Simulation summary

Compound	Symmetry	Case	Method	Remark	Result
AlSe	-	isolated sheet, +2% biaxial strain in its plane	PBEsol	-	energy relative to the unstrained cell 6.223 meV/atom; mean in-plane stress, positive in tension 1.731 N/m
Hf2CoSi2	C2/m, #12	+3% biaxial strain in the (001) plane, other dimensions held	r2SCAN	doubtful	energy relative to the unstrained cell 34.74 meV/atom
In8As7Sb	P-4m2, #115	+1.2% biaxial strain in the (001) plane	PBEsol	-	energy relative to the unstrained cell 1.505 meV/atom; mean in-plane stress, positive in tension 0.739 GPa
SrBi2O4	C2/m, #12	-3% biaxial strain in the (100) plane	r2SCAN+D3(BJ)	-	energy relative to the unstrained cell 10.18 meV/atom; mean in-plane stress, positive in tension -2.870 GPa